Task: estimate the rev-vdW-DF2 result for cubic ordered Ta0.75Nb0.25C [No. 221] (remark: doubtful: it includes the strain energy of another functional's geometry).
Answer: ΔH_mix relative to NbC (Fm-3m) and TaC (Fm-3m) -0.483 meV per atom